1. SiHCl* dissociation to SiCl* + H* at the (110) surface of molybdenum: harmonic transition-state theory on rev-vdW-DF2 (remark: this method missed its lab check on barriers) base-10 logarithm of the forward reaction rate constant in s⁻¹ at 200 °C 11.8, base-10 logarithm of the forward reaction rate constant in s⁻¹ at 300 °C 12.0, base-10 logarithm of the forward reaction rate constant in s⁻¹ at 400 °C 12.1, base-10 logarithm of the per-site reverse rate constant in s⁻¹ at 300 °C and unit coverages 8.2
2. surface reaction TiBr₄(ads) + AlCl₂(ads) → AlBrCl₂(ads) + TiBr₃(ads) on Al-terminated Al₃Ti(110): harmonic transition-state theory on r²SCAN+rVV10//rev-vdW-DF2 (remark: the same calculation in rev-vdW-DF2 missed its lab check on barriers; may include the slab's own magnetism; the program warned about an electronic state) log10 of the forward rate constant in s⁻¹ at 200 °C, per site at unit coverages 9.9, log10 of the forward rate constant in s⁻¹ at 300 °C, per site at unit coverages 10.3, log10 of the forward rate constant in s⁻¹ at 400 °C, per site at unit coverages 10.6, base-10 logarithm of the per-site reverse rate constant in s⁻¹ at 300 °C and unit coverages 9.9